Compound  System  Method  Remark  Perpendicular height of molybdenum measured from the outermost atoms of the clean surface [Å]  Distance of Mo from the ideal lattice position [Å]  Nearest-neighbor Mo–Si distance [Å]  Mo Bader charge [e]  Maximum host-atom displacement [Å]
Mo_Ti in C49-TiSi2(021) (Si termination, site depth 4.5 Å)  axes a < c < b  rev-vdW-DF2  the real surface would probably be partly covered by its own adatoms  -4.46  0.05  2.58  0.22  0.05